Formula & Symmetry & System & Functional & Remark & Result \\
\hline
hexagonal close-packed Ru & - & biaxial ε_∥ = +2.25%, (0001) plane & rev-vdW-DF2 & - & density of states within about 0.2 eV of the Fermi level 0.823 states/eV per atom; mean Fermi velocity 6.576 10⁵ m/s; energy relative to the unstrained cell 26.30 meV/atom; mean in-plane stress, positive in tension 12.99 GPa \\
NaCl-type SnAs & - & at a pressure of 2 GPa & r2SCAN & - & density of states within about 0.2 eV of the Fermi level 0.295 states/eV per atom; mean Fermi velocity 15.57 10⁵ m/s \\
Sc2YAlAs4 & Pmmm, #47 & at a pressure of 5 GPa & r2SCAN & - & density of states within about 0.2 eV of the Fermi level 0.087 states/eV per atom \\
MgGeN2 & P-6m2 & - & PBE+D3(BJ) & doubtful & density of states within about 0.2 eV of the Fermi level 0.090 states/eV per atom \\